Calculated properties

TM predicts that the (11-20) surface of rhombohedral ZnAlSbTe (R3m) (6.5 Å thick layer) has an electron affinity of 4.49 eV. DFT-HSE06 predicts that a thin film exposing the (010) face of Cs2HOCl (approximately 9 Å thick, indexed in the ordered unit cell, with K on the outermost Cs sites) has an electron affinity of 1.18 eV. rVV10 gives a two-dimensional (2D) nanosheet of rhombohedral NpO2F2 (R-3m) (2-layer) an electron affinity of 7.13 eV. DFT (LDA) predicts that a two-dimensional (2D) nanosheet of InSbSe3 (remark: doubtful) has an electron affinity of 4.81 eV. HSE06+D3 gives a two-dimensional (2D) nanosheet of orthorhombic SiTe (Cmc21) (1L nanosheet) an electron affinity of 3.69 eV. rMGGAC gives the (001) surface of monoclinic MgGaAs (C2) (22.5 Å thick layer) an electron affinity of 2.82 eV. DFT-HSE06 predicts that a (10-10) film of Be3N2 (about 7 Å thick) has an electron affinity of 1.88 eV. DFT (LDA) gives a two-dimensional (2D) nanosheet of HfTe5 (remark: doubtful) an electron affinity of 4.72 eV. WC predicts that the (100) surface of tetragonal LuAgTe2 (P-421m) (10.3 Å thick layer) has an electron affinity of 4.53 eV. HSEsol gives the (001) surface of cotunnite-type MnF2 (3.4 Å thick layer) (remark: not the ground state) an electron affinity of 2.83 eV. DFT-r2SCAN predicts that the (10-11) surface of trigonal Ba2SeH2 (P-3m1) (6.9 Å thick layer) has an electron affinity of 1.26 eV. DFT-HSE06 predicts that the (010) surface of Cs2Li3I5 (C2/m) (9.3 Å film) has an electron affinity of 1.64 eV. DFT (LDA) gives a two-dimensional (2D) nanosheet of rhombohedral CdCl2 (R-3m) (2-layer) an electron affinity of 4.63 eV. rMS-RPBEl gives the (010) surface of orthorhombic CuPdBiSe3 (P212121) (7.9 Å thick layer) an electron affinity of 4.61 eV. SCAN+rVV10 predicts that a thin film exposing the (10-10) face of BaO (thickness ≈ 8 Å) has an electron affinity of 0.96 eV. BEEF-vdW predicts that the (11-20) surface of rhombohedral RbCaCl3 (R3c) (7.5 Å thick layer) has an electron affinity of 2.56 eV. DFT-HSE06 predicts that the (100) surface of Na2PtSe2 (Cmc21) (3.7 Å film) has an electron affinity of 2.79 eV. HSE06+D3 gives a sheet of WSSe (Pnnm) (2 layers) an electron affinity of 3.51 eV. WC gives the (100) surface of orthorhombic PtSiS (Pca21) (11.5 Å thick layer) (remark: doubtful: the k-points may have missed a band edge, or a crossing of bands) an electron affinity of 4.82 eV. DFT-r2SCAN gives the (001) surface of scheelite RbReO4 (13.0 Å thick layer) an electron affinity of 3.10 eV. HISS gives the (001) surface of YScInN3 (P4/nmm) (13.9 Å film) an electron affinity of 1.86 eV. DFT-HSE06 gives the (11-20) surface of rhombohedral CsReF6 (R-3) (8.0 Å thick layer) an electron affinity of 5.27 eV. DFT-PBEsol gives the (110) surface of Rb2SiF6 (Fm-3m) (8.9 Å film) an electron affinity of 1.46 eV. DFT-HSE06 predicts that the (100) surface of FrGaP (Immm) (3.9 Å film) has an electron affinity of 1.70 eV.